First-principles data

sodium aluminum sulfide (NaAlS₂) in I4/mcm, #140 by r2SCAN, of the electrons alone, at long wavelengths => refractive index n 2.062, n_max − n_min 0.141
Mg9NiCu8Sn9 in P31m by r2SCAN meta-GGA => cell volume per atom 19.5 Å³ per atom